When Co3MgNa2O8 (C2/m) is calculated with hybrid DFT (HSE06), the largest sphere-integrated Co moment magnitude is 1.02 μB. When Cl8H2KP (P-1) is calculated with r2SCAN+rVV10, the volume per atom is 22.1 A^3/atom. We ran DFT (r2SCAN) on Cl4SW (P-1) and found that its r2SCAN band gap without spin-orbit coupling is 2.01 eV. When RbTmSnI6 (P312) is calculated with r2SCAN+rVV10, the formation energy per atom is -1.25 eV per atom.